Computed values

r²SCAN+rVV10 run on C12H19BO4 (P-1) finished: energy offset between the first and second valence bands = 0.35 eV
r²SCAN+rVV10 run on GaCsS₃ (P2₁/c, no. 14) finished: energy offset between the first and second valence bands = 0.00 eV
r²SCAN+rVV10 run on RaCs₂I₄ (C2/m, no. 12) finished: energy offset between the first and second valence bands = 0.28 eV
r²SCAN+rVV10 run on YAg₂LiBr₆ (R3̄, no. 148) finished: energy offset between the first and second valence bands = 0.00 eV
r2SCAN run on SnCaTeO₆ (P3̄1c, no. 163) finished: energy offset between the first and second valence bands = 0.00 eV
r²SCAN+U run on NiMgF₆ (R3̄, no. 148) finished: energy offset between the first and second valence bands = 0.01 eV
r²SCAN+rVV10 run on SnInAsSe (P3m1, no. 156) finished: energy offset between the first and second valence bands = 0.91 eV
r2SCAN run on AlGaCu₂Se₄ (I4̄, no. 82) finished: energy offset between the first and second valence bands = 0.04 eV